DFT results

compound  space group  theory  net moment [μB/atom]
orthorhombic BFeTa  Pmma  DFT (r2SCAN)  0.0
ScNbSi  I4/mmm  DFT (r2SCAN)  0.0
NbCoAl  P-62m  DFT (r2SCAN)  0.3
cubic As12Co4Sr  Im-3  DFT (r2SCAN)  0.1
orthorhombic CoGa3  Cmcm  DFT (r2SCAN)  0.0
hexagonal GdPdSb  P63mc  DFT (r2SCAN)  0.0
tetragonal AmKNaO5Ta  P4/nmm  DFT (r2SCAN)  0.0
hexagonal CeInNi5  P63/mmc  DFT (r2SCAN)  0.1